compound	symmetry	case	method	remark	result
TlCuTiTe3	P-1	neutral Tl_Te (next to 3 Ti), 36-atom cell	DFT (PBEsol)	-	N(E) within ~0.4 eV of EF 0.446 states/eV per atom
Cs2CaCdI6	P-3m1	(10-10) facet, 21.4 Å film	DFT (PBEsol)	-	ionization energy 5.5 eV
Sr4GeSeI2	P2/m	neutral V_I (site 2 of 2), 32-atom cell, from the pure elements	AM05	doubtful: it includes the strain energy of another functional's geometry	defect formation enthalpy ΔHf 4.4 eV
strontium dioxide	Cmcm	(100) facet, 12.9 Å film	HSE12	-	computed band-gap energy 4.4 eV
CaMgAg5	I-4m2	-	HSE06 hybrid DFT	-	V/N 20 Å^3/atom
Hf4IrAuSi4	P4/m	-	r2SCAN meta-GGA	-	mass density 12.28 g/cm3; mean NN distance 2.517 Å; length of lattice vector a 6.382 Å; length of lattice vector c 4.036 Å; average distance d_avg from Ir to the 4 nearest atoms 2.438 Å; average distance d_avg from Au to the 4 nearest atoms 2.576 Å
Ti2VGe6	C222	(001) facet, 13.4 Å film	DFT (PBEsol)	-	N(E) within ~0.2 eV of EF 0.682 states/eV per atom
Pd2Te2SeS	P2_1	-	rVV10	doubtful: it relaxed to a cell whose proportions differ from the given one's by over 8%	N(E) within ~0.4 eV of EF 0.323 states/eV per atom
YSc3In2N6	C2	neutral V_Sc (site 3 of 3), 36-atom cell	HSE06 hybrid DFT	doubtful: the moment doesn't fit the electron count, so bands are partly filled on this k-mesh	computed largest energy gap near the Fermi level 2.029 eV; computed energy of the lowest unoccupied state relative to the highest occupied state 0.000 eV; total spin moment ms of the cell 1.5 μB; highest spin moment of any atom 0.440 μB
Y5PtTe4	I4/mmm	(110) facet, 8.9 Å film	r2SCAN meta-GGA	-	surface energy σ 0.5 J/m2
wolframite-type magnesium wolframate	P2/c	In_Mg, 1 in 4	r2SCAN meta-GGA	-	ΔE_sub 4.1 eV
Na3BaSr2AsSb2	Amm2	-	PET-MAD-S 1.6 (machine-learned potential)	-	ΔHf -1.1 eV per atom
B8 magnesium telluride	-	(11-20) facet, 8.4 Å film	DFT-LDA	-	ionization energy 6.0 eV
MoCuAl4	P4/mmm	vanadium substitutional on Mo, 1 in 4	r2SCAN meta-GGA	-	N(E) within ~0.4 eV of EF 0.480 states/eV per atom; spin polarization near the Fermi level 4.40 %; highest spin moment of any atom 2.063 μB
α-iron disilicide	-	Re_Si, 1 in 16	HSE06 hybrid DFT	-	N(E) within ~0.4 eV of EF 0.215 states/eV per atom
CoNiCuAl2	P3m1	(11-20) surface, 3.9 Å film	r2SCAN+rVV10	-	N(E) within ~0.2 eV of EF 0.674 states/eV per atom